DFT results

At the r2SCAN level, I bound to the N vacancy in NTi (space group Fm-3m) (iodine with 6 Ti and 12 N in its coordination shell) shows a shortest I-Ti distance of 2.47 Å, a shortest I-N distance of 3.02 Å and a distance of I from the nearest ideal N site (a vacated one) of 0.00 Å. According to RPBE, the interface between bcc W(110) and fcc Cu(111) containing 7 chlorine atoms per square nanometer (written bottom/top, 14:18 surface unit cells matched, mismatch strain up to 1.3%, each crystal twisted by 6° from the previous one (close-packed rows)) (remark: the same calculation in r2SCAN missed its lab check; an idealized interface; the parted faces rebuild) has a work of separation (at the weakest cut) of 0.33 J/m². At the DD-RSH-CAM level, a sodium substitutional on lead in tetragonal perovskite O3PbTi shows a distance from the Na atom to its nearest neighbour, O (charge -1) of 2.41 Å and a displacement of the Na atom from the lattice site (charge -1) of 0.16 Å. According to rev-vdW-DF2//r2SCAN+rVV10, RuO4 adsorbed on a full inhibitor layer of butyltrihydroxysilane (bound by Si(nBu)(OH)3 + H* → SiC4H11O2* + H2O; 2.8 per nm²), less one molecule per cell, on a-SiO2 with a surface OH coverage of 4.1 per nm² (A = 1.45 nm² per cell) (remark: not checked against measurements; one patch of a glass that a learned potential made; the slab has a lower form) has a molecular adsorption energy (negative if bound) of -0.52 eV. At the rev-vdW-DF2//r2SCAN+rVV10 level, the reaction Hf(NMe2)4 → Hf(NMe2)3* + NMe2* (Hf(NMe2)4 = tetrakis(dimethylamido)hafnium) at a full inhibitor layer of butanethiol (bound by BuSH + OH* → C4H9S* + H2O; 4.1 per nm²), less one molecule per cell, on amorphous MoO3 with 4.1 OH/nm² (model of the native oxide on Mo) (A = 1.46 nm² per cell) (remark: not checked against measurements; from a constrained structure, not a true saddle; one patch of a glass that a learned potential made) shows a transition-state energy (relative to the separated reactants) of -0.27 eV, an activation barrier (from the adsorbed state) of 0.60 eV and a shift of the transition-state energy by the inhibitor (inhibited less uninhibited surface, each at its best site) of 0.80 eV. According to HSE06 on r2SCAN geometries, an In atom (bonded to 5 O at 2.11 to 2.24 Å) (the lower in coupling of 2 such) in amorphous In-Ga-Zn-O (In:Ga:Zn = 2:1:1) (quenched sample no. 2, free of defects) (remark: such values missed their lab check, which had only other elements; a learned potential made the glass) has a quadrupole coupling C_Q of ¹¹⁵In of -176 MHz. At the ωB97M-V/SMD//B3LYP-D4 level, the second intermediate in the aqueous oxidation of the Ge-Si bond of Ge(SiH3)2F-SiH3 (a cluster model of SiGe) by HO2⁻ (3 further explicit waters, etchant at 1 mol/L, multistep oxidation; at this point: with the bond broken and nothing in its place) shows an intrinsic atomic orbital charge on the central Ge of -0.02 e and an intrinsic atomic orbital charge on the leaving Si of 1.01 e. At the r2SCAN-D4//ωB97X-D3(BJ) level, the gas-phase dissociative ionization e⁻ + AlMe2(NiPr2) → AlMe2 + NiPr2⁺ (rearranged) + 2 e⁻ (remark: not checked against measurements) shows a thermochemical threshold energy at 0 K of 8.93 eV. At the r2SCAN level, an O atom (bonded to 2 Ga and 1 Zn; to 1 In, 2 Ga and 1 Zn without the defect; 3.71 Å from the defect) at interstitial H (charge -1; as a hydroxyl; nearest metals Ga at 2.3 Å, Zn at 2.3 Å, In at 2.6 Å, Ga at 2.8 Å and Ga at 3.0 Å) in amorphous In-Ga-Zn-O (In:Ga:Zn = 1:2:1) (remark: not checked against measurements; a learned potential made the glass; it may ionize in a larger cell; metals trap two of the electrons, and in HSE06 such forms are almost never as stable as charge +1; without the cell's charged background, about 0.2 eV higher per unit of positive charge; with the core hole its sign may differ) shows an initial-state O 1s binding-energy shift (relative to its element's mean in the defect-free film) of 0.08 eV and an initial-state O 1s binding-energy shift (relative to the same atom without the defect) of 0.08 eV. According to PBEsol ΔSCF on r2SCAN+rVV10 geometries, an F atom (bonded to Ti of the surface) of adsorbed atomic F on bare (001) surface of C54-TiSi2 (coverage = 0.64/nm2) (remark: not checked against measurements; the thin slab distorts; the surface is metastable, as it has a lower form) has a core-level F 1s binding-energy shift (relative to F bonded to H in gaseous HF, after adding the adsorbate-free surface's work function) of -6.62 eV. According to RPBE on rescaled r2SCAN geometries, a free-standing 0.47 nm diameter [100] nanowire of RuSi (space group Pm-3m) (4 atoms per repeat, as Ru2Si2, 300 K, current along the wire) (remark: not checked against measurements) has a ballistic conductance (Fermi level shifted by -0.2 eV) of 2.63 G₀, a ballistic conductance (Fermi level shifted by -0.1 eV) of 3.01 G₀, a ballistic conductance (Fermi level shifted by +0.1 eV) of 3.04 G₀ and a ballistic conductance (Fermi level shifted by +0.2 eV) of 3.88 G₀. At the r2SCAN level, an In atom (bonded to 6 O at 2.10 to 2.40 Å) in non-crystalline In2O3 (quenched sample no. 3, free of defects) (remark: such values missed their lab check, which had only other elements; a learned potential made the glass) shows a quadrupole coupling C_Q of ¹¹⁵In of -215 MHz and a field-gradient asymmetry η of 0.40. According to r2SCAN, a vanadium substitutional on hafnium in monoclinic HfO2 has a distance from the V atom to its nearest neighbour, O (charge -2) of 2.03 Å and a displacement of the V atom from the lattice site (charge -2) of 0.21 Å. At the transition-state theory on r2SCAN-D4//PBE0-D3(BJ) level, the gas-phase reaction Sn(OiPr)4 + NH3 → Sn(NH2)(OiPr)3 + iPrOH (remark: not checked against measurements; the saddle lies below the separated products; the barrier from the reactants' complex may be much higher) shows a log10 of the rate per molecule in s⁻¹ under 100 Pa of the co-reactant (200 °C) of 1.9, a log10 of the rate per molecule in s⁻¹ under 100 Pa of the co-reactant (300 °C) of 2.1 and a log10 of the rate per molecule in s⁻¹ under 100 Pa of the co-reactant (400 °C) of 2.2. According to LAK on r2SCAN geometries, an In atom (bonded to 5 O at 2.09 to 2.27 Å) in amorphous In-Ga-Zn oxide (In:Ga:Zn = 2:1:2) (defect-free, quenched sample 1) (remark: such values missed their lab check, which had only other elements; a learned potential made the glass) has a quadrupole coupling C_Q of ¹¹⁵In of 294 MHz. At the rev-vdW-DF2//r2SCAN+rVV10 level, the reaction SiH3Cl(g) → SiH3* + Cl* (dissociative adsorption) at two neighbouring top atoms (bare C and bare C) on otherwise H-saturated 4H-SiC(000-1) (A = 0.98 nm² per surface cell) (remark: r2SCAN+rVV10 missed its lab check on barriers; a spin crossing wasn't calculated; its electronic state is in doubt) shows an activation barrier (from the adsorbed state) of 0.50 eV, a transition-state energy (relative to the separated reactants) of 0.18 eV, a reverse barrier of 3.13 eV and an overall barrier (largest rise from any state to a later one) of 0.50 eV. According to rev-vdW-DF2, CH adsorbed on Si-terminated ZrSi2(021) (axes c < a < b) has a net Bader charge on the adsorbate of -1.77 e, a work function change on adsorption (one adsorbate per 0.92 nm²) of -0.30 eV and a highest harmonic wavenumber of the adsorbate of 2968 cm-1. At the rev-vdW-DF2 level, Mo(111) with adsorbed SiOH (remark: this method missed its lab check) shows a formation energy (against H2O(g), SiH4(g) and H2(g)) of -2.70 eV. According to harmonic transition-state theory on optB88-vdW//rev-vdW-DF2, c-C5H5(a) + O(a) → c-[CCHCHCHCH](a) + OH(a) on Ru(0001) (remark: the same calculation in rev-vdW-DF2 missed its lab check on barriers) has a log10 of the forward rate constant in s⁻¹ (200 °C, per site at unit coverages) of -5.1, a log10 of the forward rate constant in s⁻¹ (300 °C, per site at unit coverages) of -2.0, a log10 of the forward rate constant in s⁻¹ (400 °C, per site at unit coverages) of 0.3 and a log10 of the backward rate constant in s⁻¹ (300 °C, per site at unit coverages) of 7.2. At the r2SCAN+rVV10 level, one Ar atom in fluorosilicate glass (SiOF) with 7% F (modelled as Si36F8O68) (at one cell's lowest site, centred 3.35 Å from the nearest atom of the undisturbed glass, closest contact Ar to O 3.36 Å, at rest) (remark: the glass is a bond-switching model) shows a Bader charge of Ar of 0.00 e, a largest displacement of an atom of the glass of 0.01 Å and a strain energy of the glass of 0.00 eV. At the LDA level, Ga-doped wurtzite Al0.75Sc0.25N with Ga on 16.7% of cation sites ((0001) thin film under -2% biaxial strain, one quasirandom Al28Sc12Ga8N48 supercell, monodomain state) (remark: the same calculation in r2SCAN+rVV10 missed its lab check) shows a piezoelectric constant d33,f of a clamped film (along its normal) of 5.25 pm/V. At the RPBE on r2SCAN geometries level, Ta migration by the vacancy mechanism in W2N (space group I41/amd) (on W's site, paired with a vacancy of W) (remark: the same calculation in r2SCAN missed its lab check; may be off by 1 eV or more, as the host rearranges round the W vacancy; the host's order may not be its lowest; a lower path may be missing) shows an activation energy of diffusion at a fixed vacancy concentration of 4.66 eV. According to HSE06, Fe on Ga's site next to a vacancy of N in wurtzite GaN (space group P63mc) (charge +2, spin 2, about Cs symmetry, nucleus: Ga with 4 N at 1.92 to 1.95 Å, 3.24 Å from the atom with the most spin) (remark: the isotropic part lacks core polarization) has a principal ⁶⁹Ga hyperfine value (smallest in size) of 13.5 MHz, a principal ⁶⁹Ga hyperfine value (middle in size) of 13.9 MHz and a principal ⁶⁹Ga hyperfine value (largest in size) of 17.4 MHz. At the rev-vdW-DF2 level, the Si-terminated tetragonal WSi2(112) surface with one Si atom at 4.4 Å depth replaced by Hf (remark: this method missed its lab check on pure metals) shows a substitution energy (Hf taken from solid Hf, Si returned to solid Si) of 1.17 eV.